[rev-vdW-DF2//r²SCAN+rVV10] dried non-crystalline SiO₂ featuring exposed, strained Si sites and free OH groups at an areal density of 1.4 nm⁻², reaction [C4H9S]* + HfCl4 → Cl* + [C4H9S]HfCl3 at a full inhibitor layer of butanethiol (bound by BuSH → C4H9S* + H*; 0.7 per nm²), in-plane cell area 1.45 nm² (remark: not checked against measurements; one patch of a glass that a learned potential made; the slab has a lower form): ΔE_TS (vs. separated reactants) = 0.63 eV, activation energy E_a referenced to the adsorbed state = 1.43 eV, reaction energy from the separated reactants to the adsorbed products = 0.06 eV, ΔE_rxn (separated reactants → separated products) = 0.67 eV
[optB88-vdW//r²SCAN+rVV10] bare W(110) slab, reaction Mo(CO)6 → Mo(CO)5* + CO* at a full inhibitor layer of N,N-dimethylaniline (bound by PhNMe2 → C8H10N* + ½ H2; 2.0 per nm²), less one molecule per cell,, in-plane cell area 1.48 nm² (remark: not checked against measurements; from a constrained structure, not a true saddle; other bonds change too): ΔE_TS (vs. separated reactants) = -4.54 eV, shift of the transition-state energy by the inhibitor, inhibited less uninhibited surface, each at its best site = -0.04 eV
[r²SCAN+rVV10] TiN(100) (clean surface), reaction Mo(MeCp)(CO)2(NO) → O* + C8H7MoNO2* (Mo(MeCp)(CO)2(NO) = dicarbonyl(methylcyclopentadienyl)(nitrosyl)molybdenum) at a full inhibitor layer of acetic acid (bound by AcOH → C2H3O2* + ½ H2; 5.6 per nm²), in-plane cell area 1.78 nm² (remark: not checked against measurements; the top may be a constrained point on the way into the layer): ΔE_TS (vs. separated reactants) = 3.09 eV, shift of the transition-state energy by the inhibitor, inhibited less uninhibited surface, each at its best site = 5.60 eV
[ωB97M-V//r²SCAN+rVV10] amorphous Si3N4 with 4.3 NH2 and 4.3 NH per nm², reaction [C2H3O2]* + Mo(NtBu)2(NMe2)2 → NMe2* + [C2H3O2]Mo(NtBu)2(NMe2) (Mo(NtBu)2(NMe2)2 = bis(tert-butylimido)bis(dimethylamido)molybdenum) at a full inhibitor layer of acetic acid (bound by AcOH + NH2* → C2H3O2* + NH3; 4.3 per nm²), less one molecule per cell,, 1.16 nm² cell (remark: not checked against measurements; an unconfirmed saddle; its edge-sharing tetrahedra may be unusually reactive; one patch of a glass that a learned potential made; the slab has a lower form): ΔE_TS (vs. separated reactants) = 1.02 eV, activation energy E_a referenced to the adsorbed state = 2.13 eV
[optB88-vdW//r²SCAN+rVV10] bare Ru(0001), reaction Ru(tmm)(CO)3 → C7H5O3Ru* + H* (by C-H scission; Ru(tmm)(CO)3 = tricarbonyl(trimethylenemethane)ruthenium) at a full inhibitor layer of butylamine (bound by BuNH2 → C4H10N* + ½ H2; 2.5 per nm²), 1.57 nm² cell (remark: not checked against measurements; the inhibitors move aside, over an unknown barrier): ΔE_TS (vs. separated reactants) = -0.08 eV, activation energy E_a referenced to the adsorbed state = 0.73 eV, shift of the transition-state energy by the inhibitor, inhibited less uninhibited surface, each at its best site = 2.65 eV, reaction energy from the separated reactants to the adsorbed products = -0.46 eV
[ωB97M-V//r²SCAN+rVV10] OH-terminated amorphous Al₂O₃ (7.2 OH nm⁻²), reaction WOCl4 → WOCl3* + Cl* (with one of the surface's O pulled off it and onto the W in the product's settled form), in-plane cell area 1.11 nm² (remark: r2SCAN+rVV10 missed its lab check on barriers; a higher saddle may lie on the way; one patch of a glass that a learned potential made; other bonds change too; the slab has a lower form): ΔE_TS (vs. separated reactants) = -1.25 eV
[PBE0-D3(BJ) on r²SCAN+rVV10 geometries] Si₄₀C₄₄H₆₀ model of a-SiC:H at 42 at% H, reaction Si-H + HF → Si-F + H2 of one molecule with one Si-H bond, minimum over the sampled bonds of this type (remark: barely checked against measurements; the glass is a bond-switching model; probably about 0.2 eV too low, to judge by coupled cluster on molecules): reaction barrier measured from the free molecule and the empty glass = 0.95 eV
[rev-vdW-DF2//r²SCAN+rVV10] OH-terminated amorphous HfO₂ (6.7 OH nm⁻²), reaction O-H* + HfCp2Cl2 → O-Hf(C5H5)Cl2* + CpH (HfCp2Cl2 = dichlorobis(cyclopentadienyl)hafnium) at a full inhibitor layer of acetylacetone (enol) (bound by Hacac + OH* → C5H7O2* + H2O; 3.3 per nm²), in-plane cell area 1.19 nm² (remark: not checked against measurements; from a constrained structure, not a true saddle; one patch of a glass that a learned potential made): ΔE_TS (vs. separated reactants) = 3.43 eV, activation energy E_a referenced to the adsorbed state = 4.06 eV, shift of the transition-state energy by the inhibitor, inhibited less uninhibited surface, each at its best site = 3.85 eV
[r²SCAN+rVV10] Si₂₇C₁₈O₄₅H₅₄ model of organosilicate glass (SiCOH) with a methyl-to-silicon ratio of 2:3, reaction Si-CH3 + HCl → Si-Cl + CH4 of one molecule with one Si-CH3 bond, scission of a representative 1.85 Å bond, with 3 O and 1 C around the attacked silicon and 3 H and 1 Si around the leaving carbon, whose other bonds lie 108°, 112° and 113° from it (remark: barely checked against measurements; the glass is a bond-switching model; probably about 0.2 eV too low, to judge by coupled cluster on molecules): reaction barrier measured from the free molecule and the empty glass = 1.60 eV, activation energy E_a from the lowest-energy pre-reaction state at the bond = 2.00 eV
[PBE0-D3(BJ) on r²SCAN+rVV10 geometries] OSG network (SiCOH) of composition Si₃₂C₁₆O₄₈H₃₂ whose bridging units are 25% CH₂, reaction Si-C + H2O → Si-OH + H-C of one molecule with one Si-C bond, minimum over the sampled bonds of this type (remark: barely checked against measurements; the glass is a bond-switching model; probably about 0.2 eV too low, to judge by coupled cluster on molecules): reaction barrier measured from the free molecule and the empty glass = 1.59 eV
[optB88-vdW//r²SCAN+rVV10] bare Mo(110) slab, reaction [S]* + MoO2Cl2 → Cl* + [S]MoO2Cl* at a full inhibitor layer of hexanethiol (bound by HexSH → C6H13* + S* + ½ H2; 2.6 per nm²), in-plane cell area 1.54 nm² (remark: not checked against measurements; from a constrained structure, not a true saddle): ΔE_TS (vs. separated reactants) = -1.90 eV, activation energy E_a referenced to the adsorbed state = 0.38 eV